| formula | system | functional | remark | result |
|---|---|---|---|---|
| Ta(HBr)(NH2) adsorbed on the nitrogen-terminated (10-11) face of epsilon-phase TaN | - | r2SCAN+rVV10//rev-vdW-DF2 | the same calculation in rev-vdW-DF2 missed its lab check | formation energy (against Ta(s), HBr(g), NH3(g) and H2(g)) -1.34 eV |
| an O vacancy near the interface of amorphous HfO2 on amorphous In3GaZn2O8 | 0.1 Å into the amorphous HfO2 from interface 2, at a site bonded to 2 Hf + 1 Zn, Fermi level at the VBM of amorphous In3GaZn2O8, against O2 molecules | HISS | one site in one model; not checked against measurements | formation energy (charge 0) 5.87 eV |
| SiBr2Cl adsorbed on the Si-terminated TiSi(210) surface (b < c < a) | - | rev-vdW-DF2 | this method missed its lab check; some starts fell apart, so it may be short-lived | formation energy (against HCl(g), SiH4(g), HBr(g) and H2(g)) -4.20 eV |
| nitrogen incorporated in place of oxygen in an amorphous In-Zn-O network (In-to-Zn ratio of 1 to 1) | where the host O had bonds of 1.97 Å to Zn and 2.17, 2.17 and 2.22 Å to In, Fermi level at the bottom of the conduction band, with respect to 1/2 N2 and 1/2 O2 | r²SCAN | a learned potential made the glass; not checked against measurements, and a related check on crystals missed; a single hole may be bound too weakly; one site in one model | formation energy (charge 0) 4.97 eV |
| interstitial H near the interface of amorphous Al2O3 on amorphous InGa3Zn2O8 | 3.0 Å into the amorphous InGa3Zn2O8 from interface 2, bonded to 1 O at charge +1, bonded to 1 Ga + 1 In at charge -1, Fermi level at the VBM of amorphous InGa3Zn2O8, against H2 molecules | HSE06 | one site in one model; not converged with the cell's size; not checked against measurements | formation energy (charge -1) 4.45 eV |
| CH3C(CH2)(CH3)N adsorbed on Si-terminated Mo5Si3(110) | - | r2SCAN+rVV10//rev-vdW-DF2 | the same calculation in rev-vdW-DF2 missed its lab check | formation energy (against CH4(g), NH3(g) and H2(g)) 2.43 eV |
| cyclo[CH2CH2CH2CHCHCH] adsorbed on Si-terminated C49-TiSi2(021) (axes a < c < b) | - | optB88-vdW//rev-vdW-DF2 | the same calculation in rev-vdW-DF2 missed its lab check; the surface itself rearranges | formation energy (against CH4(g) and H2(g)) 4.61 eV |
| N_O defect in amorphous InGaZnO4 with a low mass density of 5.24 g cm⁻³ | on a fourfold O site with Ga (1.86, 1.90 Å) and Zn (2.03, 2.27 Å) neighbors in the pristine host, Fermi energy at the conduction band edge, with respect to ½N2 and ½O2 | DD-PBE0 | a learned potential made the glass; not checked against measurements, and a related check on crystals missed; one site in one model; includes a lasting rearrangement of the glass | formation energy (charge +1) 6.84 eV |
| interstitial fluorine in amorphous indium gallium oxide (In:Ga = 3:1) | fluoride site at q = -1, F–In bond lengths 2.05 and 2.18 Å, Fermi level at the CBM, referenced to ½F2 | HSE06 (relaxed in HSE06) | a learned potential made the glass; not checked against measurements; one site in one model | formation energy (charge -1) -2.81 eV |
| an O vacancy near the interface of Hf0.5Zr0.5O2/SiO2 on Si(001) | 2.3 Å into the amorphous SiO2 from interface 3, the second interface of SiO2 with Hf0.5Zr0.5O2, at a site bonded to 2 Si, Fermi level at the VBM of Si, against O2 molecules | r²SCAN | one site in one model; includes a wider rearrangement of the stack; not converged with the cell's size; not checked against measurements | formation energy (charge +2) 6.60 eV |
| Ti(HCl)(NH2)Cp adsorbed on N/Ti-terminated TiN(100) | - | rev-vdW-DF2 | this method missed its lab check; some starts fell apart, so it may be short-lived | formation energy (against Ti(s), CH4(g), HCl(g), NH3(g) and H2(g)) 4.52 eV |
| CH3C(O)NC on the (111) surface of copper | - | r2SCAN+rVV10//rev-vdW-DF2 | the same calculation in rev-vdW-DF2 missed its lab check | formation energy (against CH4(g), NH3(g), H2O(g) and H2(g)) 5.21 eV |